{"compound": "Cl2 Cr1 K1", "space_group": "I4/mcm", "method": "r²SCAN", "magnetisation μ0M in r2SCAN [T]": 0.00}
{"compound": "CsMnReCl7", "space_group": "P3m1", "method": "r²SCAN", "magnetisation μ0M in r2SCAN [T]": 0.00}
{"compound": "Al1 Mn1 Pt2", "space_group": "P4/mmm", "method": "r²SCAN", "magnetisation μ0M in r2SCAN [T]": 0.00}
{"compound": "Ba2 Mn1 O6 Te1", "space_group": "Fm-3m", "method": "r²SCAN", "magnetisation μ0M in r2SCAN [T]": 0.00}
{"compound": "Bi2 I2 Mn1 Te3", "space_group": "R-3m", "method": "r²SCAN", "magnetisation μ0M in r2SCAN [T]": 0.21}
{"compound": "Cl6 Mn1 Re1", "space_group": "R-3", "method": "r²SCAN", "magnetisation μ0M in r2SCAN [T]": 0.13}
{"compound": "Sr2FeOsO6", "space_group": "P4/mmm", "method": "r²SCAN", "magnetisation μ0M in r2SCAN [T]": 0.00}
{"compound": "Co1 P1", "space_group": "Pnma", "method": "r²SCAN", "magnetisation μ0M in r2SCAN [T]": 0.15}
{"compound": "Ruddlesden-Popper K3Mn2F7", "method": "r²SCAN", "magnetisation μ0M in r2SCAN [T]": 0.00}
{"compound": "Br2 Cl4 Mn1 Re1", "space_group": "C2", "method": "r²SCAN", "magnetisation μ0M in r2SCAN [T]": 0.00}
{"compound": "K2LiCrCl6", "space_group": "P-3m1", "method": "r²SCAN", "magnetisation μ0M in r2SCAN [T]": 0.00}
{"compound": "Co2 N1", "space_group": "Pnnm", "method": "r²SCAN", "magnetisation μ0M in r2SCAN [T]": 0.00}
{"compound": "Co2 Lu1", "space_group": "P63/mmc", "method": "r²SCAN", "magnetisation μ0M in r2SCAN [T]": 0.67}
{"compound": "hexagonal Laves phase TaFe2", "method": "r²SCAN", "magnetisation μ0M in r2SCAN [T]": 1.24, "self-consistent anisotropy field in r2SCAN [T]": 1.1, "self-consistent bound on the energy product in r2SCAN [kJ/m³]": 306, "self-consistent magnetic hardness κ in r2SCAN": 0.68}
{"compound": "Rb2TcBr6", "space_group": "Fm-3m", "method": "r²SCAN", "magnetisation μ0M in r2SCAN [T]": 0.00}
{"compound": "F6 K1 Mn1 W1", "space_group": "R3", "method": "r²SCAN", "magnetisation μ0M in r2SCAN [T]": 0.16}
{"compound": "Ca3FeRhO6", "space_group": "R-3c", "method": "r²SCAN", "magnetisation μ0M in r2SCAN [T]": 0.00}
{"compound": "Ba2 Fe1 O6 Os1", "space_group": "Fm-3m", "method": "r²SCAN", "magnetisation μ0M in r2SCAN [T]": 0.00}
{"compound": "Bi2 Mn1 Te4", "space_group": "R-3m", "method": "r²SCAN", "magnetisation μ0M in r2SCAN [T]": 0.00}
{"compound": "F4 Fe1 Tl1", "space_group": "P4/mmm", "method": "r²SCAN", "magnetisation μ0M in r2SCAN [T]": 0.00}
{"compound": "LaMnSi", "space_group": "P4/nmm", "method": "r²SCAN", "magnetisation μ0M in r2SCAN [T]": 0.00}
{"compound": "Mn1 O3 Pt1", "space_group": "R-3", "method": "r²SCAN", "magnetisation μ0M in r2SCAN [T]": 0.00}
{"compound": "Ge1 Lu1 Mn1", "space_group": "P4/nmm", "method": "r²SCAN", "magnetisation μ0M in r2SCAN [T]": 0.00}
{"compound": "Fe1 Mn1 Ta2", "space_group": "P4/mmm", "method": "r²SCAN", "magnetisation μ0M in r2SCAN [T]": 0.18}